Simulation summary

trigonal Mg4GeSnO8 (space group P3m1) | MACE-MPA-0 (machine-learned potential) | formation energy per atom -2.32 eV per atom
trigonal ordered MoSe1.5Te0.5 (space group P3m1), biaxially strained by -1.2% in the (0001) plane | GLLB-SC | direction-averaged hole mass mh (harmonic mean) 1.431 m₀
Ga4PAs2Sb (space group Amm2), +2% uniaxial strain along [010] | PBE | largest Sb–ligand distance in the first coordination shell 2.642 Å | mean transverse strain ε_trans -0.446 %
cubic rubidium calcium cadmium chloride (Rb4Ca3CdCl12) (space group Im-3m), +1.5% uniaxial strain parallel to [001] | PBEsol | calculated Eg (direct) 4.467 eV
wurtzite MgTe (space group P63mc), at 1 GPa | GW (G0W0@PBE) | calculated bandgap energy 3.86 eV [measured: MgTe (β, wurtzite, P63mc) at ambient pressure: band gap 3.49 eV (direct)]
rhombohedral ordered In1.5Ga0.5O3 (space group R3), +2% biaxial strain in (0001), no Poisson relaxation | PBEsol | mean in-plane stress (negative in compression) 8.294 GPa
TiRu3O8 (space group C2/m) | r²SCAN+rVV10 (remark: doubtful: it includes the strain energy of another functional's geometry) | formation energy per atom -1.75 eV per atom
trigonal Cu-Al compound Cu2Al3 (space group P-3m1), biaxially strained by +0.8% in the (0001) plane | EAM (force field) | lowest Γ-point phonon frequency excluding acoustic modes (imaginary reported as negative) 105.4 cm⁻¹